Calculated properties

formula, symmetry, system, theory, electronic DOS in a window of about ±0.2 eV centered on the Fermi energy [states/eV per atom], spin polarization ratio near the Fermi energy [%], largest local spin magnetic moment μ_spin [μ_B]
tetragonal MnCuZn6, No. 123, biaxially strained by +1% in the (001) plane, LDA, 0.355, -23.08, 2.774